wurtzite-structure AlN containing 16.7 at.% magnesium and 16.7 at.% titanium relative to total cations ((0001) film at +2% biaxial strain, one quasi-random Al32Mg8Ti8N48 cell) was studied in DFT-LDA (remark: not checked against measurements), where its vL along c at constant D equals 8.47 km/s.
Within optB88-vdW//r2SCAN+rVV10, the reaction BuSH → SBu* + H* (by S-H scission, opening one of the surface's Si-N bonds; BuSH = butanethiol) on amorphous Si₂N₂O with surface coverages of 1.7 nm⁻² for NH₂, 3.4 nm⁻² for OH and 3.4 nm⁻² for NH (1.18 nm² cell) (remark: not checked against measurements; its edge-sharing tetrahedra may be unusually reactive; one patch of a glass that a learned potential made; the slab has a lower form) is found to have a final-state energy with products adsorbed, relative to reactants at infinite separation of -0.98 eV.
Within a mean-field microkinetic model on r2SCAN+rVV10//rev-vdW-DF2 (worse than guessing on published processes), NiAl deposition by thermal ALD with successive Ni(C5H7O2)2, AlI₃ and H₂ exposures on NiAl(110) (mixed Al/Ni termination) (doses: 10 Pa for 2 s then 100 Pa for 10 s then 100 Pa for 10 s, with 5 s purges, acac: acetylacetonate) (remark: this model missed its lab check; the model has no sink for the precursor's carbon, so any that stays limits growth; saturation is unsure, as dense layers rebuild the surface; no growth of NiAl, with solid Al2O3 favoured; that may be false, as this functional puts deposition too far uphill) is found to have a net per-cycle Al growth at 100 °C of 0.00 atoms/nm², a net per-cycle Ni growth at 100 °C of 0.00 atoms/nm², a net per-cycle Al growth at 200 °C of 0.00 atoms/nm², a net per-cycle Ni growth at 200 °C of 0.00 atoms/nm², a net per-cycle Al growth at 300 °C of 0.00 atoms/nm² and a net per-cycle Ni growth at 300 °C of 0.00 atoms/nm².
bromine atom replacing selenium in a free-standing 1T-ZrSe₂ monolayer was studied in HSE06 hybrid DFT (remark: a shallow level, mostly set by the cell's size; depends on the cell's size; such values missed their lab check), where its ε(+1/0) − Ev equals 1.01 eV, its Ec − ε(+1/0) equals 0.20 eV and its (+1/0) transition level referenced to vacuum equals -5.17 eV.
gaseous AlCl2(NH2) (name: amidodichloroaluminium) was studied in ωB97M-V//ωB97X-D3(BJ) (remark: not checked against measurements), where its adiabatic ionization energy equals 9.91 eV, its adiabatic EA equals 0.50 eV and its vertical detachment energy (VDE) of the anion equals 1.84 eV.
Within transition-state theory on rev-vdW-DF2//r2SCAN+rVV10, HfI4 adsorbed on a full inhibitor layer of butanal (bound by butanal → C4H7O* + ½ H2; 3.8 per nm²) on clean Ru(0001) surface (1.57 nm² cell) (remark: not checked against measurements; it binds more strongly between the inhibitors; with estimated vibrations) is found to have a log10 of the first-order rate constant for molecular desorption in s⁻¹ at 150 °C of 12.7.
cleavage of CHCHCH* into C₂H₂* and CH* on PtSi(011) terminated by Si (axis convention b < a < c) was studied in harmonic transition-state theory on optB88-vdW//rev-vdW-DF2 (remark: the same calculation in rev-vdW-DF2 missed its lab check on barriers; the surface itself rearranges), where its log10(kf/s⁻¹) at 200 °C equals -11.9, its log10(kf/s⁻¹) at 300 °C equals -7.5, its log10(kf/s⁻¹) at 400 °C equals -4.4 and its 300 °C reverse rate constant per site at unit coverages, log10(k/s⁻¹) equals 3.0.
MoO2Br2 adsorbed on a full inhibitor layer of acetic acid (bound by AcOH + OH* → C2H3O2* + H2O; 3.4 per nm²) on amorphous SiO₂ film surface with an areal OH density of 4.1/nm² (1.45 nm² cell) was studied in optB88-vdW//r2SCAN+rVV10 (remark: not checked against measurements; one patch of a glass that a learned potential made; the slab has a lower form), where its adsorption energy of the intact molecule, negative when bound equals -0.91 eV.